r²SCAN+U predicts that the (0001) surface of Mn4B2S6O25 [P-3] (ending in Mn over 3 O, from the bulk band edges) has an E_vac − E_CBM of 0.65 eV.

r²SCAN predicts that a single copper impurity atom in vanadium aluminum carbide MAX phase (remark: it replaces Al) has a solution energy referenced to the solute chemical potential at saturation of 0.37 eV and a volume difference relative to the pure host of -1.7 Å³ per solute atom.